Calculated properties

cubic NaCl(100) on orthorhombic Ta3N5(001) / r2SCAN+rVV10 / interface separation energy: 0.672 J m-2 / shortest interfacial contact distance: 2.37 angstrom / interfacial dipole: -0.338 eV
P-6m2 GaSe(0001) on P61 In2Se3(10-10) / r2SCAN+rVV10 / interface separation energy: 0.195 J m-2 / shortest interfacial contact distance: 3.58 angstrom / interfacial dipole: -0.164 eV
cubic LaRu2(111) on hexagonal Ru(0001) / r2SCAN+rVV10 / interface separation energy: 3.13 J m-2 / shortest interfacial contact distance: 2.60 angstrom / contact potential difference Φ(LaRu2) − Φ(Ru): -2.33 eV
hexagonal Cr2AlC(0001) on cubic NiAl(110) / r2SCAN+rVV10 / interface separation energy: 4.41 J m-2 / shortest interfacial contact distance: 2.35 angstrom / contact potential difference Φ(Cr2AlC) − Φ(NiAl): -0.229 eV